{"formula": "4H-SiC", "sg": "P6_3mc", "case": "vanadium on the silicon site paired with hydrogen at an interstitial site, 4H polytype, charge -2, spin 1, on the quasi-cubic site of Si, about Cs symmetry, nucleus: Si with 4 C at 1.83 to 1.93 Å and 1 H at 1.87 Å, 2.94 Å from the atom with the most spin, mean of 2 alike", "xc": "DD-PBE0 on HSE06 geometries", "remark": "the isotropic part lacks core polarization", "isotropic ²⁹Si hyperfine coupling a [MHz]": -19.5, "axial ²⁹Si hyperfine coupling b (A∥ = a + 2b) [MHz]": -0.78}